Calculated properties

compound & system & theory & N 2p share of the orbital emptied by vertical ionization [%] & H 1s share of the orbital emptied by vertical ionization [%] & Y 4d share of the orbital emptied by vertical ionization [%] & root-mean-square radius of the orbital emptied by vertical ionization [Å] \\
\hline
gaseous Y(NEtMe)2(OH) & name: bis(ethylmethylamido)(hydroxo)yttrium & ωB97M-V//ωB97X-D3(BJ) & 72 & 18 & 4 & 1.7 \\